| Formula | System | Functional | Remark | Activation energy of the reaction from the adsorbed state, from the local Arrhenius slope at 250 °C [eV] | Common logarithm of the forward reaction rate coefficient (per second, from the adsorbed state) at 250 °C | Decadic logarithm of the reverse reaction rate constant, k in s⁻¹, at 250 °C | log10(r$_{fwd}$ / s⁻¹) per site at 250 °C, reverse reaction neglected |
|---|---|---|---|---|---|---|---|
| bare Ru(0001) | reaction HfCl4 → HfCl3* + Cl* at a full inhibitor layer of 1-hexene (bound by BuCHCH2 → C6H11* + ½ H2; 4.4 per nm²), 1.57 nm² cell, gas at 10 Pa | transition-state theory on rev-vdW-DF2//r2SCAN+rVV10 | not checked against measurements; from a constrained structure, not a true saddle; the inhibitors move aside, over an unknown barrier; the top may be a constrained point on the way into the layer; with estimated vibrations | 1.34 | -0.6 | 2.0 | -9.9 |